First-principles data

PBEsol on HSE06 geometries gives Mg_Ga–Zn_Ga in zinc-blende gallium phosphide (charge -1, spin 1/2, about Cs symmetry, nucleus: Ga with 4 P at 2.32 to 2.37 Å, 2.32 Å from the atom with the most spin, mean of 2 alike) (remark: probably depends on the cell's size; the isotropic part lacks core polarization) a ⁶⁹Ga isotropic hyperfine coupling of -23.2 MHz and an anisotropic part (A∥ − a_iso)/2 of the ⁶⁹Ga hyperfine interaction of -0.86 MHz.